First-principles data

gaseous SeOCl, name: chlorooxoselenium; ωB97M-V//ωB97X-D3(BJ) (remark: a ground state's spin is unsure); Cl 3p character of the excess-electron orbital in the relaxed anion: 74 %; Se 4p character of the excess-electron orbital in the relaxed anion: 20 %; O 2p character of the excess-electron orbital in the relaxed anion: 5 %; RMS radius of the excess-electron orbital in the relaxed anion: 1.9 angstrom
gaseous SnCl4(SMe2), name: tetrachloro(dimethyl sulfide)tin; ωB97M-V//ωB97X-D3(BJ); Cl 3p character of the excess-electron orbital in the relaxed anion: 43 %; Sn 5s character of the excess-electron orbital in the relaxed anion: 36 %; Sn 5p character of the excess-electron orbital in the relaxed anion: 9 %; S 3p character of the excess-electron orbital in the relaxed anion: 6 %; RMS radius of the excess-electron orbital in the relaxed anion: 2.4 angstrom
gaseous Si(tBu)Cl3, name: (tert-butyl)trichlorosilane; ωB97M-V//ωB97X-D3(BJ); Cl 3p character of the excess-electron orbital in the relaxed anion: 34 %; Si 3p character of the excess-electron orbital in the relaxed anion: 31 %; Si 3s character of the excess-electron orbital in the relaxed anion: 24 %; portion of the geometry-optimised anion's extra-electron orbital falling outside the shells occupied in the free atoms: 4 %; RMS radius of the excess-electron orbital in the relaxed anion: 2.1 angstrom
gaseous SiCl3, name: silicon trichloride; ωB97M-V//ωB97X-D3(BJ); Cl 3p character of the excess-electron orbital in the relaxed anion: 36 %; Si 3s character of the excess-electron orbital in the relaxed anion: 33 %; Si 3p character of the excess-electron orbital in the relaxed anion: 28 %; RMS radius of the excess-electron orbital in the relaxed anion: 2.0 angstrom
gaseous SiMeCl3, name: trichloro(methyl)silane; ωB97M-V//ωB97X-D3(BJ); Cl 3p character of the excess-electron orbital in the relaxed anion: 35 %; Si 3p character of the excess-electron orbital in the relaxed anion: 30 %; Si 3s character of the excess-electron orbital in the relaxed anion: 25 %; portion of the geometry-optimised anion's extra-electron orbital falling outside the shells occupied in the free atoms: 5 %; RMS radius of the excess-electron orbital in the relaxed anion: 2.1 angstrom
gaseous SnCl3, name: tin trichloride; ωB97M-V//ωB97X-D3(BJ); Cl 3p character of the excess-electron orbital in the relaxed anion: 45 %; Sn 5s character of the excess-electron orbital in the relaxed anion: 31 %; Sn 5p character of the excess-electron orbital in the relaxed anion: 21 %; RMS radius of the excess-electron orbital in the relaxed anion: 2.2 angstrom
gaseous Sn(CH2Ph)Cl3, name: (benzyl)trichlorotin; ωB97M-V//ωB97X-D3(BJ); Cl 3p character of the excess-electron orbital in the relaxed anion: 36 %; Sn 5s character of the excess-electron orbital in the relaxed anion: 27 %; Sn 5p character of the excess-electron orbital in the relaxed anion: 23 %; C 2p character of the excess-electron orbital in the relaxed anion: 8 %; RMS radius of the excess-electron orbital in the relaxed anion: 2.3 angstrom
gaseous Si(iPr)Cl3, name: trichloro(isopropyl)silane; ωB97M-V//ωB97X-D3(BJ); Cl 3p character of the excess-electron orbital in the relaxed anion: 34 %; Si 3p character of the excess-electron orbital in the relaxed anion: 32 %; Si 3s character of the excess-electron orbital in the relaxed anion: 24 %; portion of the geometry-optimised anion's extra-electron orbital falling outside the shells occupied in the free atoms: 4 %; RMS radius of the excess-electron orbital in the relaxed anion: 2.1 angstrom